DFT results

Task: estimate the PBEsol on HSE06 geometries result for a vacancy on the O sublattice next to a substitutional Mg impurity at the In site in bixbyite In2O3 in Ia-3 (defect charge +2, S = 1/2, In position (6 × O, d_avg = 2.19 Å), ~C1 point symmetry).
Answer: net unpaired spin on all indium atoms combined -0.01 electrons, net unpaired spin on all magnesium atoms combined -0.01 electrons and net unpaired spin on all oxygen atoms combined 1.02 electrons

Task: estimate the DD-PBE0 on HSE06 geometries result for a native P interstitial in indium phosphide InP (net charge 0, electron spin 1/2, roughly Cs local symmetry).
Answer: net unpaired spin on all indium atoms combined 0.11 electrons and net unpaired spin on all phosphorus atoms combined 0.89 electrons